r²SCAN gives Ag5F [P-3m1] a volume of 16.0 Å³ per atom.
GGA-PBEsol predicts that BaSrSn [Pnma] has a volume of 39.6 Å³ per atom.
HSE gives CuAgSiS3 [Cc] a volume of 19.6 Å³ per atom.
HSE gives NbMg2Li3O6 [C2/m] a volume of 9.2 Å³ per atom.